When tetragonal SnCdO₂ [I-42d] (on the lattice of CdZnO2) is calculated with HSE06, the DOS within ~0.2 eV of E_F is 0.202 states/eV per atom.
We ran r²SCAN on tetragonal Pt₃Mo [I4/mmm] and found that its mean atomic volume is 15.2 A^3/atom.
When hexagonal yttrium sulfofluoride [P-6m2] is calculated with HSE06, the computed band gap is 2.79 eV.
We ran LDA on monoclinic MnCaBr₄Cl₂ [C2] (remark: doubtful: it includes the strain energy of another functional's geometry) and found that its formation energy per atom is -1.57 eV per atom.
When rhombohedral CdPdCaBa [R3m] is calculated with PBEsol, the θ_D from elastic constants is 112.9 K.
When rhombohedral Li₂RbAs [R-3m] is calculated with vdW-DF2, the single-crystal elastic constant C33 is 34.25 GPa, the single-crystal elastic constant C44 is 4.59 GPa and the Poisson's ratio ν_H in the Hill approximation is 0.227.
We ran r²SCAN+SOC on orthorhombic Ca₄SeSF₄ [Cmmm] and found that its conduction-band effective mass is 0.66 m0.
We ran r²SCAN on orthorhombic AuRb₄I₃ [Cmmm] (at 4 GPa) and found that its longest Au bond length in the first coordination shell is 3.318 Å and its volume change is -19.22 %.
We ran SevenNet-0 (machine-learned potential) on K2SeI4 [I4/mmm] and found that its mean atomic volume is 45.4 A^3/atom.
We ran r²SCAN on In2Al5As4Sb3 [R3m] and found that its density is 4.502 g/cm3, its avg. NN distance r_NN is 2.536 Å, its unit-cell edge length a is 4.245 Å, its lattice constant c is 73.02 Å and its average In-site bond length (4 nearest neighbors) is 2.709 Å.
When triclinic Al₂ZnSeTe₃ [P1] (-1.5% uniaxial strain along [001]) is calculated with r²SCAN+SOC, the E_strain is 1.220 meV atom⁻¹ and the σ (uniaxial, tension positive) is -0.883 GPa.
We ran rVV10 on cubic Cu₃Hf [Pm-3m] (on the lattice of VCu3) and found that its computed band gap is 0.00 eV.